orthorhombic Sr4ZnSi3 (Pmm2, orthorhombic) by r²SCAN → resistivity times mean free path along worst axis 813 ×10⁻¹⁶ Ω m²
hexagonal LaAu2In (P63/mmc, hexagonal) by r²SCAN → resistivity times mean free path along worst axis 16.3 ×10⁻¹⁶ Ω m²
orthorhombic Cu7Ag (Cmmm, orthorhombic) by r²SCAN → resistivity times mean free path along worst axis 7.61 ×10⁻¹⁶ Ω m²
tetragonal V3CrPt12 (P4/mmm, tetragonal) by r²SCAN → resistivity times mean free path along worst axis 14.7 ×10⁻¹⁶ Ω m², spin polarisation of current 9 %
Nb2Ni9Al (P4/mmm) by r²SCAN → resistivity times mean free path along worst axis 38.8 ×10⁻¹⁶ Ω m²
monoclinic Y4Ni2Zn5 (P2/m, monoclinic) by r²SCAN → resistivity times mean free path along worst axis 19.4 ×10⁻¹⁶ Ω m²
monoclinic Pt5Sb2 (C2/c, monoclinic) by r²SCAN → resistivity times mean free path along worst axis 24.0 ×10⁻¹⁶ Ω m²
hexagonal TaCr (P63/mmc, hexagonal) by r²SCAN → resistivity times mean free path along worst axis 22.9 ×10⁻¹⁶ Ω m², spin polarisation of current 0.0 %
orthorhombic YPtZn (Cmcm, orthorhombic) by r²SCAN → resistivity times mean free path along worst axis 18.9 ×10⁻¹⁶ Ω m²
tetragonal Fe2Pd9Au (P4/mmm, tetragonal) by r²SCAN → resistivity times mean free path along worst axis 17.2 ×10⁻¹⁶ Ω m², spin polarisation of current 40 %
tetragonal AgAu14Sn (P4/mmm, tetragonal) by r²SCAN → resistivity times mean free path along worst axis 11.7 ×10⁻¹⁶ Ω m²
tetragonal LaCoNiP2 (I-4m2, tetragonal) by r²SCAN → resistivity times mean free path along worst axis 16.3 ×10⁻¹⁶ Ω m², spin polarisation of current 23 %
rhombohedral Pd3PtAg3 (R-3, rhombohedral) by r²SCAN → resistivity times mean free path along worst axis 20.5 ×10⁻¹⁶ Ω m²
SrIrPdGe2 (I-4m2) by r²SCAN → resistivity times mean free path along worst axis 21.4 ×10⁻¹⁶ Ω m²
CaRh2As2 (P4/nmm) by r²SCAN → resistivity times mean free path along worst axis 61.5 ×10⁻¹⁶ Ω m²
tetragonal Sr2Pd4BiAs3 (P-4m2, tetragonal) by r²SCAN → resistivity times mean free path along worst axis 30.8 ×10⁻¹⁶ Ω m²